Compound & Symmetry & System & Method & Remark & Defect formation energy [eV] \\
\hline
hexagonal Ba$_3$As$_2$P & P-62m & neutral $\mathrm{Vac_{P}}$ center, 36 atoms per supercell, pure elements as reference & MS-B86bl & doubtful: it includes the strain energy of another functional's geometry & 2.04 \\